DFT results

Task: estimate the DFT (r2SCAN) result for Ag diffusion via vacancies in tantalum nitride [P-62m, No. 189] (on the Ta sublattice, in a pair with one Ta vacancy).
Answer: Bader atomic charge of silver in the transition-state configuration 0.01 e, m_Ag at the TS 0 μB, saddle-point relaxation volume 0.4 Å^3, minimum Ag-N distance at the transition state 2.15 Å and minimum Ag-Ta distance at the transition state 2.65 Å